First-principles data

Ge3O8Ti (C2/m) ((010)-plane biaxial strain: -1%) was studied in r2SCAN+rVV10, where its calculated band gap equals 2.2 eV.